Q: What does HSE06-D3//r2SCAN+rVV10 give for SO2 on clean monoclinic ZrO2(-111) (molecularly adsorbed at 0.75 per nm²) (remark: not checked against measurements)?
A: The adsorption energy, negative when adsorption is favourable is -2.53 eV.

Task: estimate the ωB97M-V//r2SCAN+rVV10 result for Sn(NMe2)4 adsorbed on bare AlN(10-10) (molecularly adsorbed at 0.59 per nm²) (remark: not checked against measurements; at best metastable, as a reacted form is lower in r2SCAN+rVV10).
Answer: adsorption energy, negative when adsorption is favourable -5.52 eV

Q: What does rev-vdW-DF2 give for HF(ads) on bare β-phase Mo2N(001) (molecularly adsorbed at 0.69 per nm²) (remark: the same calculation in r2SCAN+rVV10 missed its lab check; the surface is metastable, as it has a lower form)?
A: The adsorption energy, negative when adsorption is favourable is -0.44 eV.

Q: What does optB88-vdW//rev-vdW-DF2 give for EtCpH/Rh(211) (EtCpH: 1-ethylcyclopentadiene) (remark: the same calculation in rev-vdW-DF2 missed its lab check)?
A: The surface binding energy of the adsorbate, Eb (negative if bound) is -2.93 eV and the formation energy w.r.t. CH4(g) + H2(g) is 4.16 eV.

Q: What does RPBE-D3//r2SCAN+rVV10 give for MoOCl4 adsorbed on α-quartz SiO2(0001) with 9.7 geminal silanols per nm² (coverage 0.70 per nm², intact) (remark: the same calculation in r2SCAN+rVV10 missed its lab check)?
A: The adsorption energy, negative when adsorption is favourable is -0.61 eV.

Q: What does ωB97M-V//r2SCAN+rVV10 give for SiH4 on a GaN(0001) slab with 75% as many Cl as top Ga atoms (molecularly adsorbed at 0.95 per nm²) (remark: not checked against measurements; the slab has an unscreened polarization field)?
A: The adsorption energy, negative when adsorption is favourable is -0.19 eV.

Q: What does RPBE-D3//r2SCAN+rVV10 give for O3 on Si0.5Ge0.5(100) where every dimer has OH on its Si atom and H on its Ge atom, these alternating sides along the row (molecularly adsorbed at 0.82 per nm²) (remark: not checked against measurements; the gap nearly closes, so it's sensitive to the cell and method; one random arrangement of the alloy; at best metastable, as a reacted form is lower in r2SCAN+rVV10; a bond of the surface opens)?
A: The adsorption energy, negative when adsorption is favourable is -0.67 eV.

Q: What does rev-vdW-DF2 give for BuSH adsorbed on Ru(0001), with a full layer of H in fcc hollows (coverage 0.99 per nm², intact) (remark: not checked against measurements)?
A: The adsorption energy, negative when adsorption is favourable is -0.57 eV.

Q: What does rev-vdW-DF2 give for HCOOH on the bare RuAl(110) surface (molecularly adsorbed at 1.00 per nm²) (remark: the same calculation in r2SCAN+rVV10 missed its lab check; at best metastable, as a reacted form is lower in r2SCAN+rVV10)?
A: The adsorption energy, negative when adsorption is favourable is -0.87 eV.

Q: What does ωB97M-V//r2SCAN+rVV10 give for Ti(OiPr)4 adsorbed on bare Ge(100), with buckled dimers (p(2×2)) (molecularly adsorbed at 0.39 per nm²) (remark: the same calculation in r2SCAN+rVV10 missed its lab check)?
A: The adsorption energy, negative when adsorption is favourable is -2.01 eV.

Q: What does HSE06-D3//r2SCAN+rVV10 give for ZrCp(NMe2)3 adsorbed on hydroxylated monoclinic HfO2(-111), with 2.3 terminal OH, 2.3 bridging OH and 2.3 H2O per nm² (molecularly adsorbed at 0.76 per nm²) (remark: not checked against measurements)?
A: The adsorption energy, negative when adsorption is favourable is -1.16 eV.

Q: What does RPBE-D3//r2SCAN+rVV10 give for hexafluorobutadiene adsorbed on amorphous Si3N4 with 4.3 NH2 and 4.3 NH per nm² (coverage 0.86 per nm², intact) (remark: not checked against measurements; one small patch, and a learned potential made the glass; the surface is metastable, as it has a lower form; at best metastable, as a reacted form is lower in r2SCAN+rVV10)?
A: The adsorption energy, negative when adsorption is favourable is -0.41 eV.

Q: What does ωB97M-V//r2SCAN+rVV10 give for HfCl4 on the bare MgO(100) surface (molecularly adsorbed at 0.71 per nm²) (remark: not checked against measurements; a bond of the surface opens)?
A: The adsorption energy, negative when adsorption is favourable is -2.57 eV.

Q: What does rev-vdW-DF2 give for Al(C2H5)2(CH3) surface species on an Al3Ta(110) slab with aluminum termination (remark: this method missed its lab check)?
A: The surface binding energy of the adsorbate, Eb (negative if bound) is -1.35 eV and the formation energy relative to Al(s), CH4(g) and H2(g) is 2.26 eV.

Task: estimate the r2SCAN+rVV10 result for BuNH2 adsorbed on bare RuO2(110) (coverage 0.85 per nm², intact) (remark: this method missed its lab check; the slab's magnetism is unchecked; the slab's magnetism is probably much exaggerated).
Answer: adsorption energy, negative when adsorption is favourable -2.64 eV

Task: estimate the HSE06-D3//r2SCAN+rVV10 result for the O atom adsorbed on a clean rutile SnO2(110) slab (adsorbate loading of 0.78 per nm²) (remark: not checked against measurements; depends on the slab's thickness).
Answer: adsorption energy, negative when adsorption is favourable -2.00 eV and adsorption energy relative to ½ O2 0.71 eV

Task: estimate the optB88-vdW//rev-vdW-DF2 result for CO2 on Al-terminated θ-CuAl2(001) (remark: the same calculation in rev-vdW-DF2 missed its lab check).
Answer: surface binding energy of the adsorbate, Eb (negative if bound) -1.57 eV and E_form (ref. H2O(g), CH4(g), H2(g)) 0.30 eV

Q: What does RPBE-D3//r2SCAN+rVV10 give for XeF2 on a suspended single layer of MoS2 (molecularly adsorbed at 0.72 per nm²) (remark: not checked against measurements)?
A: The adsorption energy, negative when adsorption is favourable is -0.25 eV.

Task: estimate the rev-vdW-DF2 result for SiCl4 on the bare tantalum (110) surface (molecularly adsorbed at 0.81 per nm²) (remark: the same calculation in r2SCAN+rVV10 missed its lab check; at best metastable, as a reacted form is lower in r2SCAN+rVV10).
Answer: adsorption energy, negative when adsorption is favourable -0.39 eV

Task: estimate the ωB97M-V//r2SCAN+rVV10 result for CoCp(CO)2 adsorbed on Si(100)-(2×1), with one NH2 and one H on each dimer, and every NH2 on the same side of the row (molecularly adsorbed at 0.85 per nm²) (remark: not checked against measurements).
Answer: adsorption energy, negative when adsorption is favourable -0.60 eV

Task: estimate the rev-vdW-DF2 result for SiH3I adsorbed on Ni-terminated δ-Ni2Si(100) (axes b < a < c) (remark: this method missed its lab check).
Answer: surface binding energy of the adsorbate, Eb (negative if bound) -2.31 eV and E_form (ref. SiH4(g), HI(g), H2(g)) -2.96 eV

Task: estimate the r2SCAN+rVV10//rev-vdW-DF2 result for CO adsorbed on Si-terminated C49-TiSi2(021) (axes a < c < b) (remark: the same calculation in rev-vdW-DF2 missed its lab check).
Answer: surface binding energy of the adsorbate, Eb (negative if bound) -1.14 eV and E_form (ref. CH4(g), H2O(g), H2(g)) 1.93 eV

Task: estimate the rev-vdW-DF2//r2SCAN+rVV10 result for AlMe3 adsorbed on 4H-SiC(000-1), with one H on each top C atom (molecularly adsorbed at 1.02 per nm²) (remark: not checked against measurements; counts from the monomer, though the vapour can be largely dimers).
Answer: adsorption energy, negative when adsorption is favourable -0.42 eV

Task: estimate the r2SCAN+rVV10//rev-vdW-DF2 result for Co(acac)2 adsorbed on Co/Si-terminated CoSi(100) precovered with 15.4 Si per nm² (1.56 nm² cell, acac: acetylacetonate) (remark: the same calculation in rev-vdW-DF2 missed its lab check on clean surfaces; the surface itself rearranges; the layer is metastable; the slab's lower magnetic state isn't used; may be bound too weakly, as this method favours another spin).
Answer: surface binding energy of the adsorbate, Eb (negative if bound) -1.98 eV and adsorption energy penalty vs. the clean surface (positive = weaker binding) 0.83 eV

Q: What does HSE06-D3//r2SCAN+rVV10 give for SiMe3(NMe2) adsorbed on hydroxylated hexagonal La2O3(0001), with 10.0 OH per nm² (molecularly adsorbed at 0.83 per nm²) (remark: not checked against measurements; one of several forms of this termination; the surface is metastable, as it has a lower form)?
A: The adsorption energy, negative when adsorption is favourable is -0.97 eV.

Q: What does HSE06-D3//r2SCAN+rVV10 give for W(CO)6(ads) on bare β-phase Ga2O3(010) (molecularly adsorbed at 0.73 per nm²) (remark: not checked against measurements; the surface is metastable, as it has a lower form)?
A: The adsorption energy, negative when adsorption is favourable is -1.73 eV.

Q: What does ωB97M-V//r2SCAN+rVV10 give for 1,2,4-triazole adsorbed on bare α-MoO3(010) (molecularly adsorbed at 0.77 per nm²)?
A: The adsorption energy, negative when adsorption is favourable is -0.39 eV.

Q: What does r2SCAN+rVV10//rev-vdW-DF2 give for H2O adsorbed on Mo(110) precovered with 8.0 O per nm² (1.12 nm² cell) (remark: the same calculation in rev-vdW-DF2 missed its lab check on clean surfaces)?
A: The surface binding energy of the adsorbate, Eb (negative if bound) is -0.91 eV and the adsorption energy penalty vs. the clean surface (positive = weaker binding) is -0.12 eV.

Task: estimate the rev-vdW-DF2 result for PCl3 on the bare cobalt (0001) surface (molecularly adsorbed at 1.19 per nm²) (remark: the same calculation in r2SCAN+rVV10 missed its lab check; at best metastable, as a reacted form is lower in r2SCAN+rVV10).
Answer: adsorption energy, negative when adsorption is favourable -1.64 eV

Q: What does rev-vdW-DF2 give for F adatom on a bare IrO2(110) slab (adsorbate loading of 0.83 per nm²) (remark: the same calculation in r2SCAN+rVV10 missed its lab check; the thin slab distorts)?
A: The adsorption energy, negative when adsorption is favourable is -4.41 eV and the adsorption energy relative to ½ F2 is -3.23 eV.

Task: estimate the optB88-vdW//rev-vdW-DF2 result for Ir(acac)3 on Ir(111) (acac: acetylacetonate) (remark: the same calculation in rev-vdW-DF2 missed its lab check).
Answer: surface binding energy of the adsorbate, Eb (negative if bound) -2.22 eV and formation energy relative to Ir(s), CH4(g), H2O(g) and H2(g) 14.46 eV

Q: What does r2SCAN+rVV10//rev-vdW-DF2 give for O2 surface species on a NiSi2(111) slab with silicon termination (remark: the same calculation in rev-vdW-DF2 missed its lab check; some starts fell apart, so it may be short-lived)?
A: The surface binding energy of the adsorbate, Eb (negative if bound) is -1.82 eV and the formation energy w.r.t. H2O(g) + H2(g) is 3.14 eV.